Simulation summary

According to r2SCAN+rVV10, RuO4 adsorbed on a full inhibitor layer of acetic acid (bound by AcOH + NH2* → C2H3O2* + NH3; 4.3 per nm²), less one molecule per cell, on amorphous Si3N4 film surface with NH2 and NH site densities of 4.3 and 4.3 nm⁻², respectively (surface cell area 1.16 nm²) (remark: not checked against measurements; one patch of a glass that a learned potential made; the slab has a lower form) has an E_ads of the molecule (negative = bound) of -0.68 eV. According to HSE06-D3(BJ)//r2SCAN+rVV10, H2 adsorbed on a full inhibitor layer of aniline (bound by aniline + OH* → C6H6N* + H2O; 4.5 per nm²) on amorphous Al2O3 film surface with an areal OH density of 7.2/nm² (surface cell area 1.11 nm²) (remark: r2SCAN+rVV10 missed its lab check on layers' densities and losses; one patch of a glass that a learned potential made; the slab has a lower form) has an E_ads of the molecule (negative = bound) of -0.07 eV. According to ωB97M-V//r2SCAN+rVV10, (benzene)(1,3-cyclohexadiene)ruthenium adsorbed on AlN(0001) with three NH2 and one NH3 per four surface Al atoms (surface cell area 1.00 nm²) (remark: not checked against measurements; the polar slab has an unscreened field) has an E_ads of the molecule (negative = bound) of -0.74 eV. At the r2SCAN+rVV10 level, MoO2Cl2 adsorbed on a full inhibitor layer of butanethiol (bound by BuSH → C4H9* + S* + ½ H2; 2.7 per nm²) on bare W(110) (1.48 nm² cell) (remark: not checked against measurements; the adsorbed precursor is ionized, so this holds only at about one per cell) shows an E_ads of the molecule (negative = bound) of -0.93 eV.